{"formula": "β-gallium(III) oxide", "sg": "No. 12", "case": "H interstitial defect (H_i)", "xc": "DD-RSH-CAM", "remark": "a lower state may be missing; the host's gap may be too wide; this method missed its lab check", "(-/+) charge transition level above the VBM [eV]": 5.54, "(-/+) charge transition level below the CBM [eV]": 0.21}
{"formula": "zinc-blende SiGe", "case": "substitutional N on the Si site (N_Si), an ordered alloy, charge 0, spin 1/2, about Td symmetry, nucleus: Si with 4 Ge at 2.40 to 2.42 Å, 6.2 Å from the atom with the most spin, mean of 12 alike", "xc": "HSE06 hybrid DFT", "remark": "the isotropic part lacks core polarization", "weakest principal silicon-29 hyperfine coupling [MHz]": -11.2, "²⁹Si A-tensor principal component of second-largest magnitude [MHz]": -11.5, "²⁹Si principal hyperfine coupling constant of largest magnitude [MHz]": -13.3}
{"formula": "YRh3C", "sg": "No. 221", "case": "relaxed using the r2SCAN functional", "xc": "r2SCAN + Boltzmann transport with a constant mean free path", "remark": "this method missed its lab check; the mean Hall coefficient's sign depends on the scattering that is assumed; the bands' parts of the mean Hall coefficient nearly cancel, so unequal scattering could change even its sign", "normal Hall coefficient at 295 K (low field, negative for n-type conduction) [×10⁻¹⁰ m³/C]": -10.6}
{"formula": "4-atom Ir cluster on α-SiO2(101) (cristobalite) with a surface F density of 4.9 nm⁻²", "case": "no reaction with the surface", "xc": "r2SCAN+rVV10", "remark": "this method missed its lab check; rests on an intact structure that is metastable against reacting with the surface; the flat form isn't level", "energy of the heaped or upright form less the flat-lying form [eV]": -1.40}
{"formula": "Cp adsorbed on Rh(211)", "xc": "optB88-vdW//rev-vdW-DF2", "remark": "the same calculation in rev-vdW-DF2 missed its lab check", "formation energy relative to CH4(g) and H2(g) [eV]": 3.55}
{"formula": "amorphous indium gallium zinc oxide with an atomic ratio of In:Ga:Zn = 2:1:3", "case": "Ga atom (neighbours O at 1.83, 1.88 and 1.88 Å; H at 1.58 Å; nearest metal Zn at 2.89 Å; 1.58 Å from the defect) at an O vacancy holding one H (charge +1; as H on metal; the missing O was bonded to 1 In, 2 Ga and 1 Zn; nearest metals Ga at 1.8 Å, Zn at 2.0 Å, Ga at 2.3 Å, In at 2.6 Å and In at 3.3 Å)", "xc": "HSE06 on r2SCAN geometries", "remark": "such values missed their lab check; a learned potential made the glass", "C_Q(⁷¹Ga) [MHz]": -14.0, "EFG asymmetry parameter η": 0.58}
{"formula": "elementary step BHN(C(CH3)(NCH3))(CH3)* → BH* + Me-amd* on the (111) surface of iridium", "case": "Me-amd: N,N'-dimethylacetamidinate", "xc": "optB88-vdW//rev-vdW-DF2", "remark": "not checked against measurements", "reaction energy for separately adsorbed reactants and products [eV]": -0.13}
{"formula": "Ni in place of one Al atom 4.7 Å below the Al(111) surface", "xc": "r2SCAN+rVV10 on rescaled rev-vdW-DF2 geometries", "remark": "the same calculation in rev-vdW-DF2 missed its lab check on pure metals", "substitutional defect formation energy E_f (μ_Ni from ferromagnetic bulk Ni, μ_Al from bulk Al) [eV]": -0.68}
{"formula": "non-crystalline InGaZnO4", "case": "Ga atom (bonded to 4 O; 3.69 Å from the defect) at interstitial H (charge -1; as a hydroxyl; nearest metals Ga at 2.5 Å, Ga at 2.7 Å, In at 2.8 Å, Ga at 3.2 Å and Zn at 3.2 Å)", "xc": "HSE06 on r2SCAN geometries", "remark": "such values missed their lab check; a learned potential made the glass; it may ionize in a larger cell; metals trap two of the electrons, and in HSE06 such forms are almost never as stable as charge +1; includes a lasting rearrangement of the glass", "C_Q(⁷¹Ga) [MHz]": 13.5}
{"formula": "rutile TiO2 with 5 Hf for Ti in 8 formula units", "case": "one quasi-random cell, stress-free, space group Imm2, the ideal rutile cell's axes a ≤ b", "xc": "DFT (PBEsol)", "remark": "the same calculation in r2SCAN+rVV10 missed its lab check; the cell is polar, so this may be a frozen ferroelectric's response; undoped rutile TiO2 comes out much too soft", "frequency of the soft mode polarized along a [cm-1]": 184, "soft-mode frequency (E ∥ b) [cm-1]": 184, "soft-mode wavenumber along c [cm-1]": 92, "Δε_soft/ε_ion along a": 0.48, "soft-mode fraction of the ionic dielectric constant along b": 0.48, "c-axis soft-mode contribution normalized to the c-axis ionic dielectric constant": 0.11}
{"formula": "otherwise Cl-terminated Si(001)-(2×1)", "case": "reaction Si3H8(g) → Si2H5* + SiH3* (dissociative adsorption) at the two atoms of one dimer (bare Si and bare Si), simulation box cross-sectional area: 2.36 nm2", "xc": "r2SCAN+rVV10", "remark": "its k-points omit Γ, so the gap may be too wide", "ε_HOMO of the starting slab relative to the vacuum level [eV]": -6.06, "E_LUMO of the slab vs. vacuum (before the step) [eV]": -4.90}
{"formula": "glassy AlN", "case": "one He atom", "xc": "rev-vdW-DF2 on r2SCAN+rVV10 geometries", "remark": "not checked against measurements; a learned potential made the glass; in some cells counted from a lower form of the glass", "median permeation activation energy E_P (5 cells, maximum along the most favorable pathway through the glass, measured from the free gas) [eV]": 2.47, "energy barrier for diffusion along the easiest path through the glass (highest point minus lowest-energy site, median of 5 supercells) [eV]": 1.88}
{"formula": "hydroxylated monoclinic HfO2(-111), with 2.3 terminal OH and 2.3 bridging OH per nm²", "case": "O atom (bonded to C; accepting an H bond from O; one of 2 alike) of intact adsorbed Mo(CO)6, coverage 0.76 per nm²", "xc": "r2SCAN on r2SCAN+rVV10 geometries", "remark": "a bond of the surface opens", "ground-state q_Bader(O) [e]": -1.19, "final-state partial charge on O from Bader analysis, including the charge of the core hole [e]": -0.71, "ΔN_Bader of the adsorbate (core-hole state minus ground state, overestimates charge transfer)": 0.15}
{"formula": "NiAs-type nickel bismuthide", "case": "relaxed using the r2SCAN functional", "xc": "LAK + Boltzmann transport with a constant mean free path", "remark": "the same calculation in r2SCAN missed its lab check", "apparent carrier concentration from the magnitude of the mean Hall coefficient at 295 K [×10²² cm⁻³]": 7.57, "μ_H(295 K) per nm of mean free path [cm²/Vs]": 0.893}
{"formula": "the gas-phase dissociative ionization e⁻ + AlMe3(NH3) → AlMe3 + NH3⁺ + 2 e⁻", "xc": "ωB97M-V//ωB97X-D3(BJ)", "remark": "not checked against measurements", "thermodynamic energy threshold E_thr at 0 K [eV]": 11.08}
{"formula": "TaF4(ads) on TaSi2(10-12) with Si termination", "xc": "detailed balance with unit sticking on RPBE//rev-vdW-DF2", "remark": "the same calculation in rev-vdW-DF2 missed its lab check on binding energies", "log10 k_des (s⁻¹) at 200 °C": 2.4, "log10 k_des (s⁻¹) at 300 °C": 5.0, "log10 k_des (s⁻¹) at 400 °C": 6.8}
{"formula": "the reaction tmm* → CH2CCH2* + CH2* on Cu(111)", "case": "tmm: trimethylenemethane", "xc": "RPBE//rev-vdW-DF2", "remark": "not checked against measurements", "reaction energy for separately adsorbed reactants and products [eV]": 1.92}
{"formula": "zinc-blende GaAs", "sg": "F-43m", "case": "vacancy of Ga next to interstitial H, charge -1, spin 1/2, about Cs symmetry, nucleus: Ga with 4 As at 2.43 to 2.48 Å, 2.43 Å from the atom with the most spin, mean of 2 alike", "xc": "HSE06 hybrid DFT", "remark": "probably depends on the cell's size; rough, as it's sensitive to the k-mesh; the isotropic part lacks core polarization", "⁶⁹Ga principal hyperfine coupling constant (smallest in magnitude) [MHz]": -30.5, "⁶⁹Ga principal hyperfine coupling constant (second largest in magnitude) [MHz]": -35.8, "principal value of A(⁶⁹Ga) with the greatest magnitude [MHz]": -37.6}
{"formula": "bare Ru(0001)", "case": "reaction AlMe3 → AlMe2* + Me* (AlMe3 = trimethylaluminium) at a full inhibitor layer of acetic acid (bound by AcOH → C2H3O2* + ½ H2; 7.6 per nm²), less one molecule per cell,, 1.57 nm² cell, gas at 10 Pa", "xc": "transition-state theory on r2SCAN+rVV10", "remark": "not checked against measurements; from a constrained structure, not a true saddle; the product can fall back, so it assumes a further step that takes 1 s; the top may be a constrained point on the way into the layer; with estimated vibrations", "log10 of net reaction events per site per second at 150 °C, disregarding competing reactions": 4.4, "log10 of net reaction events per site per second at 250 °C, disregarding competing reactions": 2.1, "log10 of net reaction events per site per second at 350 °C, disregarding competing reactions": -0.5}
{"formula": "InGaZnO4 (R3m) containing 1.4×10²¹ cm⁻³ of Hf_In defects (11.1% of In sites)", "case": "Ga/Zn layer-ordered crystal, periodic neutral dopants on C_s sites, pristine r2SCAN cell, no SOC", "xc": "HSE06 on r2SCAN geometries", "remark": "this method missed its lab check; another form is close in energy, and other methods may prefer it", "E_F − E_VBM [eV]": 4.228, "optical band gap widening [eV]": 1.245, "conduction-electron optical mass m_opt [m_e]": 0.457, "ω_p (unscreened) [eV]": 2.03}
{"formula": "AlClI3 adsorbate on the Al/Rh-terminated RhAl(110) facet", "xc": "r2SCAN+rVV10//rev-vdW-DF2", "remark": "the same calculation in rev-vdW-DF2 missed its lab check; some starts fell apart, so it may be short-lived", "ΔE_form (ref. Al(s), HCl(g), HI(g), H2(g)) [eV]": -7.19}
{"formula": "OH-terminated wurtzite ZnO(0001) with a bridging hydroxyl density of 5.6 nm⁻²", "case": "full inhibitor layer of butanethiol (bound by BuSH + OH* → C4H9S* + H2O), 5.5 molecules per nm² in a 1.44 nm² surface cell", "xc": "r2SCAN+rVV10", "remark": "this method missed its lab check on layers' densities and losses", "mean ΔE_rxn per molecule [eV]": -0.83, "energy change on re-adsorption of the most loosely bound inhibitor molecule [eV]": -0.83}
{"formula": "W native oxide, modeled as a-WO3 with 4.1 OH/nm²", "case": "reaction O-H* + Hf(NMe2)4 → O-Hf(NMe2)3* + HNMe2 (Hf(NMe2)4 = tetrakis(dimethylamido)hafnium) at a full inhibitor layer of (dimethylamino)trimethylsilane (bound by SiMe3(NMe2) + H* → SiC3H9* + C2H7N; 2.7 per nm²), surface cell area 1.46 nm², p = 10 Pa", "xc": "transition-state theory on optB88-vdW//r2SCAN+rVV10", "remark": "not checked against measurements; a surface atom is drawn up, over an unknown barrier; from a constrained structure, not a true saddle; one patch of a glass that a learned potential made; the true top may be higher; with estimated vibrations", "common logarithm of the forward reaction rate coefficient (per second, from the adsorbed state) at 250 °C": -21.2}
{"formula": "polar orthorhombic (Pca21) HfO2 with Ce on 6.25% of the cation sites", "case": "(111) film at +3% biaxial strain, one quasi-random Hf30Ce2O64 cell, single domain, axis 1 the long one and 3 along the polarization as counted from fluorite", "xc": "r2SCAN+rVV10", "remark": "not checked against measurements", "stiffness tensor element c11 [GPa]": 230, "stiffness tensor element c22 [GPa]": 366, "stiffness tensor element c33 [GPa]": 364, "stiffness tensor element c23 [GPa]": 103, "stiffness tensor element c13 [GPa]": 49, "stiffness tensor element c12 [GPa]": 74}